DFT results

Compound	Functional	Remark	Reaction energy with each species adsorbed separately [eV]
dissociation step *Ru(PF₂)(PF₃)₂ → *Ru(PF₂)(PF₃) + *PF₃ on the (0001) facet of Ru	rev-vdW-DF2	this method puts whole depositions too far uphill	-0.26
surface reaction MoCl₄(ads) + SiH₃(ads) → MoCl₃(ads) + SiH₃Cl(ads) on Mo(110)	optB88-vdW//rev-vdW-DF2	this method puts whole depositions too far uphill	1.24